Calculated properties

* rhombohedral In₄NAs₃ (R3m), (0001)-plane biaxial strain: -2.4%: r2SCAN lowest optical-branch frequency at the BZ center (negative for an imaginary mode) 33.29 cm-1
* Ba4Au2CuAgAs4 (Imm2): r2SCAN+rVV10 density of electronic states g(E) within roughly 0.4 eV on either side of the Fermi level 0.090 states/eV per atom